Simulation summary

## LuSrSi4N7 [P63mc]
r²SCAN shifted to the HSE06 gap results
direct absorption edge (α = 1 μm⁻¹): 4.73 eV
calculated blueshift of the absorption onset from the bandgap: 0.41 eV
direct absorption edge (α = 10 μm⁻¹): 5.38 eV
α_dir(589 nm): 0.00 per μm
theoretical maximum power conversion efficiency of a 0.5 μm thick solar cell from direct absorption: 0.0 %

## AlZnLaGe2 [P3m1]
r2SCAN results
modulus of rigidity: 36.0 GPa
modulus of elasticity: 92.8 GPa
transverse contraction ratio: 0.29
ρ_calc: 5.61 g/cc
incompressibility K: 73.3 GPa
universal anisotropy: 2.0

## Ga2ZnMg8 [C2/m]
r2SCAN results
C11: 71.2 GPa
C12: 28.7 GPa
C13: 29.2 GPa
C22: 90.0 GPa
C23: 35.5 GPa
C33: 74.5 GPa

## Ni7CrAs2Te2 [I4/mmm]
r2SCAN results
abs(m_spin) on Cr (SOC): 2.58 μB
net spin moment with SOC: 3.15 μB per formula unit